Simulation summary

Calculations on MgZn5O6 [P31m] with DFT (PBE) yield a lattice constant a of 5.686 Å, a lattice constant c of 5.277 Å, a density of 5.027 g/cm³, a mean distance to the nearest neighbour of 1.995 Å, a shortest distance from O to its first shell of neighbours of 1.986 Å and a longest distance from O to its first shell of neighbours of 2.014 Å.

With rev-vdW-DF2, we obtain for MoVS4 [P-6m2] a formation energy of -1.0 eV/atom.

Calculations on tetragonal Na2Al2SiPb [P4mm] with revPBE (remark: doubtful: it includes the strain energy of another functional's geometry) yield a formation energy of 0.0 eV/atom.

As measured, unstrained ZnSiO3 (amorphous) has a density of 3.86 g/cm³ (glass). With DFT (PBEsol), we obtain for ZnSiO3 [Imm2] (+2.4% biaxial strain in the (100) plane) a lattice constant a of 2.722 Å, a lattice constant b of 11.12 Å, a lattice constant c of 6.009 Å, a density of 5.164 g/cm³, a mean distance to the nearest neighbour of 1.854 Å and a shortest distance from O to its first shell of neighbours of 1.791 Å.